formula  case  functional  remark  bond-stretching force constant k between N and its nearest C neighbor [eV/Å²]  bond-stretching force constant between nitrogen and each of its 2nd to 3rd closest carbon atoms [eV/Å²]
diamond (C)  N interstitial (N_i), defect charge of +1  DFT-PBEsol  from a small supercell, whose images affect the defect strongly; the force constants are rough  66.3  27.6